DFT results

* Heusler MnNi2Ge in Fm-3m, (110) surface, 8.2 Å film: DFT-LDA (remark: doubtful: it includes the strain energy of another functional's geometry) E_surf 1.84 J/m2
* Y3Ag2AuMg3 in Amm2: r2SCAN+rVV10 (remark: doubtful: it includes the strain energy of another functional's geometry) E_f -0.23 eV/atom
* KInS2 in R-3m, rhombohedral, neutral interstitial F, pure-element reservoirs, 28-atom supercell: PBE+D3 (remark: doubtful: it includes the strain energy of another functional's geometry) energy of formation -1.27 eV
* NaMgF3 in Pnma, (100) surface, 5.5 Å film: DFT (PBE) EA 1.57 eV
* Pd3Pt5 in I4/mmm: DFT (PBEsol) atomic volume 14.8 Å3/atom
* PtNiAl2 in Pmmm, (110) surface, 8.5 Å film: DFT (PBE) E_surf 1.23 J/m2
* Ga2Al3P2As3 in R3m, (11-20) surface, 4.0 Å film: DFT (PBEsol) E_surf 0.66 J/m2
* Sn3SiC4 in P-43m, cubic: DFT-LDA Vickers hardness (empirical model) 18.05 GPa, longitudinal wave velocity of the polycrystalline aggregate 7.048 km s⁻¹, S-wave velocity of the polycrystalline material 4.284 km s⁻¹, Debye temperature Θ_D from the average sound velocity 587.8 K